| Compound | Symmetry | Case | Theory | Remark | Result |
|---|---|---|---|---|---|
| fluorite-type Sn₂Pt | Fm3̄m, no. 225 | - | OFR2 | - | N(E) within ~0.4 eV of E_F 0.357 states/eV per atom |
| monoclinic Ni₅FeMn₄(110) slab | C2/m, no. 12 | 7.7 Å film | GAM | - | work function 4.06 eV |
| In3Al4P6As | Cm | neutral In vacancy (site 2 of 3), 42-atom cell, from the pure elements | SevenNet-0 (machine-learned potential) | - | E_f 2.19 eV |
| triclinic SnGe₃Si | P1, no. 1 | - | DFT-PBEsol | - | N(E) within ~0.4 eV of E_F 0.080 states/eV per atom |
| orthorhombic PtCs₂SSe | Imm2, no. 44 | Cs-site Rb (Rb_Cs), 12.5% Rb | hybrid DFT (HSE06) | - | computed maximum gap around the Fermi energy 2.200 eV; computed energy gap between occupied and unoccupied states 2.200 eV |
| Mo3Al8 | C2/m | (100) surface, 13.5 Å film | DFT (LDA) | doubtful: it includes the strain energy of another functional's geometry | specific surface energy 2.49 J/m² |
| tetragonal Ru₃W(100) slab | I4/mmm, no. 139 | 5.7 Å film | AM05 | - | N(E) within ~0.2 eV of E_F 1.197 states/eV per atom |
| tetragonal MnSr₂O₃F(100) slab | P4/nmm, no. 129 | 3.8 Å film | PBEsol+DMFT | not the ground state | maximum dynamically screened moment of a d shell in the paramagnetic state 3.878 μB; maximum equal-time d-shell moment 3.962 μB |
| hexagonal Al₃PdIr₂Zr₃(101̄0) slab | P6̄2m, no. 189 | 6.2 Å film | DFT (r2SCAN) | - | specific surface energy 2.25 J/m² |
| trigonal Co₄Ru₃Ge₂Si₂ | P3m1, no. 156 | Ru-site Fe (Fe_Ru) (7-fold site), 1 in 9 | DFT-PBEsol | doubtful | total magnetization of the cell 4.817 μB |
| Heusler SnRu₂Zr | - | Sn-site Si (Si_Sn), 1 in 8 | DFT (r2SCAN) | - | N(E) within ~0.4 eV of E_F 0.195 states/eV per atom |
| tetragonal Ga₄Pd₃PtSr₂ | P4̄m2, no. 115 | neutral Pd vacancy defect (Vac_Pd) (4-fold site), 30-atom cell, from the pure elements | DFT (r2SCAN) | - | E_f 1.10 eV |